DFT results

Pt(111)/a-SiO₂/Pt(111), mean line of the regular Si atoms 3 to 5.5 Å from the metal in the amorphous SiO2 in a stack / LAK ΔSCF on r2SCAN geometries (remark: one small model of the interface; the stack has a lower, rebuilt form; the oxide's binding energies are probably too high) / Si 2p BE (vs. E_F, calibrated to one measured line) 102.91 eV